Calculated properties

formula & space group & case & method & remark & result & measured \\
\hline
Mg$_{2}$ScSn & P4/mmm, No. 123 & at p = 4 GPa & HSE06 & - & mean density of states in a window of roughly ±0.2 eV centred on E$_{F}$ 0.282 states/eV per atom; mean Fermi speed 8.165 10⁵ m/s & - \\
Cd$_{2}$Hg$_{3}$S$_{5}$ & R3m, No. 160 & - & r2SCAN & without LO-TO splitting & ω$_{max}$(Γ) 288 1/cm & - \\
BaRh$_{2}$GeAs & I4mm, No. 107 & biaxially strained by +3% in the (001) plane, cell otherwise fixed & MACE-MPA-0 (machine-learned potential) & - & softest optical mode frequency at q = 0 (negative if unstable) 52.96 1/cm & - \\
Be$_{5}$Hf & P6/mmm, No. 191 & - & PET-OMAD-S (machine-learned potential) & - & atomic volume 10.1 Å3/atom & - \\
BaPtGa & P63/mmc & - & HSE06 & - & computed bandgap 0.00 eV & - \\
GaPOTeSe$_{2}$ & P1, No. 1 & - & SevenNet-l3i5 (machine-learned potential) & - & atomic volume 27.5 Å3/atom & - \\
LiZn$_{2}$AlSe$_{4}$ & I$\bar{4}$2m, No. 121 & - & SCAN & doubtful: it includes the strain energy of another functional's geometry & ΔE$_{f}$ -1.01 eV per atom & - \\
tetragonal scheelite BiVO4 & I41/a & +1% biaxial strain in the (001) plane & evGW@r2SCAN & - & computed E$_{g}$ (direct) 4.165 eV & - \\
CaIr$_{2}$BP & I4mm, No. 107 & - & r2SCAN+rVV10 & - & mean density of states in a window of roughly ±0.2 eV centred on E$_{F}$ 0.238 states/eV per atom & - \\
Na2ThAs2 & P-3m1 & +2.4% biaxial strain in the (11-20) plane & HSE06 & - & computed E$_{g}$ (direct) 2.080 eV; strain energy 8.054 meV atom⁻¹; mean biaxial stress (tension positive) 1.954 GPa & - \\
Cs$_{5}$AuO$_{2}$Se & P4/mmm, No. 123 & - & PBEsol & without LO-TO splitting & ω$_{max}$(Γ) 584 1/cm & - \\
tetragonal Ag2BeSiTe4 & #82 & - & PBEsol & - & softest optical mode frequency at q = 0 (negative if unstable) 31.84 1/cm & - \\
BaVN$_{3}$ & Cmcm, No. 63 & at p = 4 GPa & r2SCAN+SOC & - & mean density of states in a window of roughly ±0.2 eV centred on E$_{F}$ 0.149 states/eV per atom & - \\
RbNaCdF$_{6}$ & P312, No. 149 & strained +3% in shear between [11$\bar{2}$0] and [0001] & HSEsol & doubtful: the cells may differ in a second way, such as a distortion that only some of them made, so their differences needn't come from the stated change & strain energy -17.76 meV atom⁻¹; shear stress σ$_{s}$ 0.156 GPa & - \\
Ca$_{2}$AuZn$_{3}$ & R$\bar{3}$m, No. 166 & - & PBEsol & - & softest optical mode frequency at q = 0 (negative if unstable) 79.41 1/cm; ab-plane electron-phonon resistivity at room temperature 13.93 micro-ohm cm; phonon-limited resistivity along the c axis at room temperature 14.36 micro-ohm cm; electron-phonon coupling parameter 0.407; electron MFP at room temperature 8.487 nm & - \\
β-cristobalite-type germania & I$\bar{4}$2d, No. 122 & +2.4% [001] uniaxial strain, lateral dimensions fixed & PBEsol+D3 & - & computed bandgap 3.88 eV & unstrained GeO2 (rutile, P42/mnm): band gap 4.6 eV \\
LaAgAlIn & F$\bar{4}$3m, No. 216 & - & MACE-MPA-0 (machine-learned potential) & - & ΔE$_{f}$ -0.30 eV per atom & - \\
AuVO$_{3}$ & Cm, No. 8 & - & PBEsol & - & average nearest-neighbor distance at the 4-coordinate Au site 2.557 Å & - \\
Cu$_{3}$VSe$_{3}$Te & R3m, No. 160 & lattice fixed to that of Cu$_{3}$VS$_{3}$Te & r2SCAN & without LO-TO splitting & ω$_{max}$(Γ) 353 1/cm & - \\
In4GaP3Bi2 & Imm2 & - & TASK & - & mean density of states in a window of roughly ±0.2 eV centred on E$_{F}$ 0.033 states/eV per atom & - \\
NbPt$_{3}$ & Pm$\bar{3}$m, No. 221 & lattice fixed to that of NbRh$_{3}$ & PET-OMat-S (machine-learned potential) & without LO-TO splitting & ω$_{max}$(Γ) 202 1/cm & - \\
BaCaIr$_{2}$Ge$_{6}$ & Amm2, No. 38 & - & LDA & - & mean density of states in a window of roughly ±0.2 eV centred on E$_{F}$ 0.364 states/eV per atom & - \\
HgSnAs$_{2}$ & I$\bar{4}$2d, No. 122 & - & r2SCAN & without LO-TO splitting & ω$_{max}$(Γ) 225 1/cm & - \\
TaVWRu & P4mm, No. 99 & uniaxial strain ε = -1.5% along [110] & MS0 & - & atomic volume 14.9 Å3/atom & - \\